Calculated properties

With r2SCAN+U, we obtain for Eu₂GdUO₆ [Fm3̄m, No. 225] an effective mass of electrons of 0.44 m₀.
Calculations on CmTiO₃Cl [C2/m, No. 12] with r2SCAN yield an effective mass of electrons of 8.20 m₀.
With r2SCAN, we obtain for PrPm₂N₃ [P3̄m1, No. 164] an effective mass of electrons of 0.12 m₀.
With r2SCAN, we obtain for LaPmO₂Cl₂ [P4mm, No. 99] an effective mass of electrons of 0.81 m₀.
With r2SCAN, we obtain for SrRhTeO₆ [P3̄1c, No. 163] an effective mass of electrons of 6.10 m₀.
With r2SCAN, we obtain for Sr3V2O8 [R-3m] an effective mass of electrons of 2.60 m₀.
Calculations on Rb6AsP [P-6m2] with r2SCAN+rVV10 yield an effective mass of electrons of 0.16 m₀.
With r2SCAN+rVV10, we obtain for Rb₄Y₃PuSe₈ [R3̄m, No. 166] an effective mass of electrons of 11.00 m₀.
Calculations on C₅H₈ClNO₃ [P2₁2₁2₁, No. 19] with r2SCAN+rVV10 yield an effective mass of electrons of 4.30 m₀.
Calculations on Hf2ON2 [P1] with r2SCAN yield an effective mass of electrons of 1.20 m₀.
Calculations on RbUO₃Cl [P2₁/m, No. 11] with r2SCAN yield an effective mass of electrons of 23.00 m₀.
With r2SCAN+rVV10, we obtain for C₁₁H₁₄ClN₃O₂S [P1̄, No. 2] an effective mass of electrons of 12.00 m₀.
Calculations on Sr₂NdSbO₆ [P2₁/c, No. 14] with r2SCAN yield an effective mass of electrons of 0.58 m₀.
With r2SCAN+rVV10, we obtain for BaAgP [Cmcm, No. 63] an effective mass of electrons of 0.18 m₀.
With r2SCAN+rVV10, we obtain for C₈H₁₄Cl₂N₁₀ [P1̄, No. 2] an effective mass of electrons of 2.50 m₀.
With r2SCAN+U+rVV10, we obtain for AgCrF₆ [P1̄, No. 2] an effective mass of electrons of 5.60 m₀.